First-principles data

## ScFeLa2O6 (P4/mmm), under 10 GPa pressure
GGA-PBEsol results
N(E) within ~0.2 eV of EF: 0.359 states/eV per atom
spin polarization near EF: -78.29 %

## GaInO3 (R32), biaxially strained by -0.75% in the (0001) plane
PET-OMat-S (machine-learned potential) results
elastic strain energy: 1.391 meV/atom
avg. in-plane stress (+ = tension): -2.563 GPa